Formula	Symmetry	Case	Theory	Remark	Result	observed
RuTiK2O6	Fm-3m	-	OFR2	-	formation enthalpy -1.9 eV/atom	-
ZnPtMo	P4mm	-	DFT (r2SCAN)	doubtful	ab-plane electron-phonon resistivity at 300 K 35.83 μΩ cm; c-axis ρe-ph at 300 K 43.43 μΩ cm; EPC constant λ 1.174; electron mean free path at 300 K 5.447 nm	-
BaSrZn2In2	Cm	-	hybrid DFT (HSE06)	-	N(E) within ~0.4 eV of EF 0.483 states/eV per atom; max. Γ phonon freq. (computed cell) 144.5 cm⁻¹; alloy formation enthalpy from the C2/m parent compounds BaZnIn and SrZnIn 5.694 meV/atom	-
SnCuO2	P6_3/mmc	-	PET-OMat-S (machine-learned potential)	without LO-TO splitting	ω_max(Γ) 471 cm⁻¹	-
AgZn3Ba2	R-3m	-	DFT (r2SCAN)	-	volume per atom 25 Å3/atom	-
CsBr	P63/mmc	started as P63/mmc	PET-OMAD-S (machine-learned potential)	-	bulk modulus K 12 GPa	CsBr (B2 (CsCl-type), Pm-3m): bulk modulus 15.7 GPa
SbS2	C2	with the lattice vectors of AsS2	rVV10	-	avg. NN distance rNN 2.374 Å; mean bond length between the Sb site and its 3 nearest neighbours 2.652 Å	-
TiHfPb2O6	R3	with the lattice vectors of Pb2HfZrO6	DFT (r2SCAN)	-	softest optical mode frequency at q = 0 (negative if unstable) 80.15 cm⁻¹; mean electronic dielectric constant ε∞ 4.776; static refractive index n(0) averaged over directions 2.185	-
SnCuPdZn	I-4m2	-	MACE-MPA-0 (machine-learned potential)	without LO-TO splitting	ω_max(Γ) 170 cm⁻¹	-
MoZr5	C2/m	+2.4% biaxial strain parallel to (001)	DFT (r2SCAN)	-	computed bandgap 0.0 eV	-
B3PAsSb	P3m1	+0.8% uniaxial strain parallel to [0001]	DFT (r2SCAN)	-	unit-cell edge length a 3.439 Å; c 8.527 Å; density ρ 4.945 g cm⁻³; avg. NN distance rNN 2.054 Å; minimum first-shell distance around Sb 2.174 Å; maximum distance from Sb to its first-shell neighbors 2.299 Å	-
AgCuCa10	I4/mmm	-	DFT (r2SCAN)	-	formation enthalpy 0.0 eV/atom	-